DFT results

Formula, Space group, System, Theory, Average outward breathing displacement of the defect's nearest neighbours [Å], Largest displacement magnitude among host-lattice atoms [Å]
Al2BInP4, P3m1, "neutral aluminum vacancy defect (Vac_Al) (site 1 of 2), 32-atom simulation cell", r²SCAN, -0.138, 0.281
Ag2Ti2SiGe, Pmn21, "neutral Ti vacancy (7-fold site), 24-atom cell", r²SCAN, -0.029, 0.133
BrClH2Sr2, P4mm, "neutral hydrogen vacancy defect (Vac_H), 24-atom simulation cell", PBEsol, 0.031, 0.033
C3HfNbTa, I4mm, "neutral carbon vacancy defect (Vac_C) (next to 1 Hf, 1 Nb and 4 Ta), 30-atom simulation cell", PBE, 0.102, 0.126
ordered In0.5Ga0.5P0.75As0.25, Pmm2, "neutral indium on the arsenic site (In_As), 32-atom simulation cell", PBEsol, 0.076, 0.341
AlGaInN3, Pmm2, "neutral gallium vacancy defect (Vac_Ga), 24-atom simulation cell", PBE, 0.257, 0.346
CdMg2O3, I4/mmm, "neutral oxygen vacancy defect (Vac_O) (next to 1 Cd and 5 Mg), 30-atom simulation cell", PBEsol, -0.011, 0.713
S4TaW, P-6m2, "neutral sulfur vacancy defect (Vac_S) (next to 3 W), 24-atom simulation cell", PBE+D3(BJ), -0.036, 0.039
ordered W0.5Mo0.5N, P6_3/mmc, "neutral tungsten vacancy defect (Vac_W), 32-atom simulation cell", PBEsol, -0.005, 0.105
wurtzite AlAs, P6_3mc, "neutral aluminum vacancy defect (Vac_Al), 72-atom simulation cell", PBEsol, -0.218, 0.318
NbS4W, Pmma, "neutral sulfur on the tungsten site (S_W), 24-atom simulation cell", PBE+D3(BJ), 0.078, 0.190
rutile TiO2, P42/mnm, "neutral Ti vacancy, 24-atom cell", PBE, 0.212, 0.542
NbS8W3, Pmm2, "neutral sulfur vacancy defect (Vac_S) (site 1 of 4), 24-atom simulation cell", PBE+D3(BJ), -0.037, 0.048
WMoSe3Te, P3m1, "neutral Se-on-Mo antisite, 24-atom cell", rev-vdW-DF2, 0.107, 0.239
HfN3TiZr, P3m1, "neutral titanium vacancy defect (Vac_Ti), 24-atom simulation cell", PBEsol, 0.091, 0.092
ordered ZnSe0.5Te0.5, P-4m2, "neutral selenium on the tellurium site (Se_Te), 32-atom simulation cell", PBEsol, -0.130, 0.130
KLaO6Ti2, P4/mmm, "neutral potassium vacancy defect (Vac_K), 40-atom simulation cell", LDA, 0.036, 0.042
ScTaReZn, F-43m, "neutral Zn-on-Sc antisite, 32-atom cell", PBEsol, -0.053, 0.112
ordered WSSe0.5Te0.5, P3m1, "neutral tungsten vacancy defect (Vac_W) (next to 3 S and 3 Te), 24-atom simulation cell", r²SCAN+D3(BJ), -0.013, 0.340
ordered In0.5Ga0.5P0.5As0.5, C222, "neutral indium vacancy defect (Vac_In), biaxially strained by -2.4% in the (110) plane (ordered-cell indices), supercell of 32 atoms", PBE, -0.363, 0.403
IrPtNiAl3, P4mm, "neutral Ni-on-Al antisite (next to 5 Al, 4 Ni and 4 Pt), 24-atom cell", PBEsol, 0.000, 0.094
B4NbRe, P-6m2, "neutral niobium vacancy defect (Vac_Nb), 48-atom simulation cell", LDA, -0.014, 0.054
CHf, I4/mmm, "neutral carbon vacancy defect (Vac_C), biaxial ε_∥ = +0.5% on (001), 32 atoms/cell", PBEsol, 0.078, 0.080
MoAsI, P63mc, "neutral Mo-on-I antisite, 24-atom cell", rev-vdW-DF2, -0.135, 0.138
Hf2CoAuSn2, R3m, "neutral Hf vacancy (4-fold site), 24-atom cell", PBEsol, -0.001, 0.131
ordered Ta0.5Nb0.5S0.5Se1.5, P3m1, "neutral selenium vacancy defect (Vac_Se) (site 1 of 6), 36-atom simulation cell", PBE+D3(BJ), 0.222, 0.653
Al2AsGaSb2, Cm, "neutral antimony vacancy defect (Vac_Sb), 30-atom simulation cell", r²SCAN, -0.226, 0.665
Ge2Si, P3m1, "neutral germanium on the silicon site (Ge_Si) (site 1 of 2), 24-atom simulation cell", PBE, 0.041, 0.050
InGa3N4, Pm, "neutral N vacancy (site 4 of 4), 32-atom cell", PBE, -0.068, 0.221
SnGe2SeTe2, P3m1, "neutral Sn vacancy, 24-atom cell", PBE, 0.122, 0.396
ordered AuCl0.5Br0.5, I4_1md, "neutral chlorine vacancy defect (Vac_Cl), biaxial ε_∥ = -2.4% on (001), 32 atoms/cell", PBE, 0.137, 0.840
Al2Li3Pd3, Pmm2, "neutral lithium on the aluminum site (Li_Al) (site 2 of 2), 32-atom simulation cell", PBE, 0.027, 0.268